| Compound | Space group | System | Theory | Remark | Result | experiment |
|---|---|---|---|---|---|---|
| Ge5HfN8 | I-4 | In substituting for Ge (site 2 of 2), 1 in 10 | DFT-PBEsol | - | largest spin moment on one atom 0.077 μB | - |
| cubic CeO2 | - | - | DFT-PBEsol | - | lattice constant a 5.398 Å; density 7.269 g/cm³; mean distance to the nearest neighbour 2.337 Å; shortest distance between two atoms 2.337 Å | a = 5.4 Å (fluorite, powder, X-ray diffraction), density = 7.216 g/cm³ (fluorite, 299 K, X-ray density) |
| ScGaAl2N4 | Pm | Zn substituting for Ga, 1 in 4 | DFT (LDA) | - | net spin moment of the cell 1 μB; largest spin moment on one atom 0.220 μB | - |
| TeSe | C2 | - | PBE+D3(BJ) | - | mean distance from Te to its 2 nearest neighbours 2.674 Å; mean distance from Se to its 2 nearest neighbours 2.674 Å | - |
| tetragonal AlBP2 | No. 115 | - | DFT-PBEsol | - | density 2.641 g/cm³; mean distance to the nearest neighbour 2.110 Å; mean distance from Al to its 4 nearest neighbours 2.311 Å; mean distance from B to its 4 nearest neighbours 2.042 Å | - |
| tetragonal C5Ge3Si8 | No. 81 | neutral C vacancy (site 4 of 4), vs. pure elements, 32 atoms/cell | DFT-PBE | doubtful: it includes the strain energy of another functional's geometry | formation energy 2.44 eV | - |
| monoclinic Mo6W(110) | No. 12 | 12.9 Å thick | PET-OMAD-S (machine-learned potential) | - | surface energy 3.23 J/m2 | - |
| chalcopyrite CuGaS2(110) | No. 122 | 3.8 Å thick | PBEsol+D3 | - | calculated band gap 2.58 eV | bulk CuGaS2 (chalcopyrite, I-42d): band gap = 2.4 eV (300 K) |